| Formula | Space group | System | Method | Remark | Result |
|---|---|---|---|---|---|
| InGaZnO4 | P2/m | Os on Ga's site, with its cations ordered, net spin 2 μB at charge +1 and 3 μB at charge 0 | r2SCAN meta-GGA | a lower electronic state was found; one charge would lose its carrier to a band; such values missed their lab check | relaxation energy (charge +1, from the geometry of charge 0) 1.04 eV; Huang Rhys factor (charge +1, from the geometry of charge 0) 30; effective phonon energy (charge +1, along the +1/0 configuration coordinate) 30 meV; effective phonon energy (charge 0, along the +1/0 configuration coordinate) 24 meV; emission width at 0 K (hole capture at charge 0) 0.43 eV |
| V(NMe2)4 adsorbed on α-cristobalite SiO2(101) with 4.9 single silanols per nm² | - | coverage 0.61 per nm², reacted: VC8H26N4 (with H2 from the surface, on O) | r²SCAN+rVV10 | this method missed its lab check; other products may be lower | reactive adsorption energy from the gas (negative if exothermic) -2.08 eV |